Calculated properties

Crystal, Space group, System, Functional, Result
(11-20) wurtzite InSb surface, -, film 11.4 angstroms in thickness, DFT-LDA, average nearest-neighbour interatomic distance 2.781 angstrom; distance between the top and bottom atomic planes of the slab 9.595 angstrom; minimum nearest-neighbour distance 2.758 angstrom
(010) orthorhombic PtSi surface, -, film 9.0 angstroms in thickness, GGA-PBEsol, average nearest-neighbour interatomic distance 2.377 angstrom; distance between the top and bottom atomic planes of the slab 7.187 angstrom; minimum nearest-neighbour distance 2.334 angstrom
TiGePTe2, "R3m, no. 160", "two-dimensional crystal, number of layers: 2", PBE+D3(BJ), average nearest-neighbour interatomic distance 2.652 angstrom; geometric thickness (center to center of the outermost atoms) 16.84 angstrom; average interlayer spacing 9.970 angstrom
(010) VTiSi4 surface, "Amm2, no. 38", film 6.9 angstroms in thickness, GGA-PBEsol, average nearest-neighbour interatomic distance 2.440 angstrom; distance between the top and bottom atomic planes of the slab 5.568 angstrom; minimum nearest-neighbour distance 2.380 angstrom
CaAgZn, C2/m, "(001) surface, 15.9 Å film", GGA-PBEsol, average nearest-neighbour interatomic distance 2.760 angstrom; distance between the top and bottom atomic planes of the slab 13.77 angstrom; minimum nearest-neighbour distance 2.534 angstrom
claudetite (As2O3), -, "two-dimensional crystal, 1 ML", PBE+D3(BJ), average nearest-neighbour interatomic distance 1.811 angstrom; geometric thickness (center to center of the outermost atoms) 3.974 angstrom; cell length a 4.566 angstrom; lattice parameter b 6.854 angstrom
(001) PtSrSi surface, "P213, no. 198", film 9.7 angstroms in thickness, GGA-PBEsol, average nearest-neighbour interatomic distance 2.569 angstrom; distance between the top and bottom atomic planes of the slab 8.360 angstrom; minimum nearest-neighbour distance 2.281 angstrom
PtSnS4, "C2/m, no. 12", "two-dimensional crystal, 1 ML", rev-vdW-DF2, average nearest-neighbour interatomic distance 2.434 angstrom; geometric thickness (center to center of the outermost atoms) 2.831 angstrom; cell length a 3.613 angstrom; lattice parameter b 6.245 angstrom
SnGeBi2Sb2Se8, -, two-dimensional crystal, GGA-PBEsol, average nearest-neighbour interatomic distance 2.776 angstrom; geometric thickness (center to center of the outermost atoms) 10.55 angstrom; cell length a 4.036 angstrom; lattice parameter b 7.003 angstrom; mean nearest-neighbour (NN) distance of bismuth for a coordination number of 6 2.936 angstrom; mean nearest-neighbour (NN) distance of antimony for a coordination number of 6 2.892 angstrom
Ge2SSe, P21/m, "sheet, 2 layers", rev-vdW-DF2, average nearest-neighbour interatomic distance 2.478 angstrom; geometric thickness (center to center of the outermost atoms) 8.169 angstrom; average interlayer spacing 5.474 angstrom
(001) InI surface, "Cmcm, no. 63", film 9.3 angstroms in thickness, r²SCAN, average nearest-neighbour interatomic distance 3.178 angstrom; distance between the top and bottom atomic planes of the slab 7.312 angstrom; minimum nearest-neighbour distance 3.125 angstrom
(111) L12 Ni3Fe surface, -, film 8.1 angstroms in thickness, GGA-PBEsol, average nearest-neighbour interatomic distance 2.413 angstrom; distance between the top and bottom atomic planes of the slab 5.974 angstrom; minimum nearest-neighbour distance 2.391 angstrom
FeMnTe2, "P-4m2, no. 115", "two-dimensional crystal, number of layers: 4", rev-vdW-DF2, average nearest-neighbour interatomic distance 2.573 angstrom; geometric thickness (center to center of the outermost atoms) 23.05 angstrom; average interlayer spacing 6.471 angstrom
(100) Ti2GeSi3 surface, "C2, no. 5", film 6.4 angstroms in thickness, GGA-PBE, average nearest-neighbour interatomic distance 2.558 angstrom; distance between the top and bottom atomic planes of the slab 4.528 angstrom; minimum nearest-neighbour distance 2.521 angstrom
(11-20) HgCdS2 surface, "P3m1, no. 156", film 4.2 angstroms in thickness, GGA-PBE, average nearest-neighbour interatomic distance 2.472 angstrom; distance between the top and bottom atomic planes of the slab 2.455 angstrom; minimum nearest-neighbour distance 2.470 angstrom
(11-20) LaLu surface, "P-6m2, no. 187", film 7.1 angstroms in thickness, GGA-PBEsol, average nearest-neighbour interatomic distance 3.386 angstrom; distance between the top and bottom atomic planes of the slab 5.483 angstrom; minimum nearest-neighbour distance 3.349 angstrom
HfTiO4, C2/m, "(110) surface, 3.6 Å film", GGA-PBEsol, average nearest-neighbour interatomic distance 1.875 angstrom; distance between the top and bottom atomic planes of the slab 2.485 angstrom; minimum nearest-neighbour distance 1.762 angstrom
(001) ZrGe2 surface, "Cmcm, no. 63", film 3.8 angstroms in thickness, GGA-PBEsol, average nearest-neighbour interatomic distance 2.600 angstrom; distance between the top and bottom atomic planes of the slab 2.251 angstrom; minimum nearest-neighbour distance 2.495 angstrom
(010) C54-TiSi2 surface, -, film 10.2 angstroms in thickness, DFT-LDA, average nearest-neighbour interatomic distance 2.490 angstrom; distance between the top and bottom atomic planes of the slab 9.188 angstrom; minimum nearest-neighbour distance 2.468 angstrom
NiFe, -, "(101) film, about 8 Å thick, with Pt for the outermost Fe", GGA-PBE, average nearest-neighbour interatomic distance 2.505 angstrom; geometric thickness (center to center of the outermost atoms) 6.411 angstrom; distance from a substituent to the closest unsubstituted atom of the slab 2.522 angstrom
(11-20) AlIn2P2As surface, "P3m1, no. 156", film 6.2 angstroms in thickness, GGA-PBE, average nearest-neighbour interatomic distance 2.477 angstrom; distance between the top and bottom atomic planes of the slab 4.960 angstrom; minimum nearest-neighbour distance 2.331 angstrom
(110) Pd2Co3 surface, "I4/mmm, no. 139", film 7.4 angstroms in thickness, GGA-PBEsol, average nearest-neighbour interatomic distance 2.407 angstrom; distance between the top and bottom atomic planes of the slab 5.732 angstrom; minimum nearest-neighbour distance 2.285 angstrom
(100) InNi2Sb surface, "Pmn21, no. 31", film 7.7 angstroms in thickness, GGA-PBE, average nearest-neighbour interatomic distance 2.554 angstrom; distance between the top and bottom atomic planes of the slab 6.062 angstrom; minimum nearest-neighbour distance 2.537 angstrom
Ga4AlP5, Imm2, "(100) surface, 7.8 Å film", GGA-PBE, average nearest-neighbour interatomic distance 2.354 angstrom; distance between the top and bottom atomic planes of the slab 6.280 angstrom; minimum nearest-neighbour distance 2.340 angstrom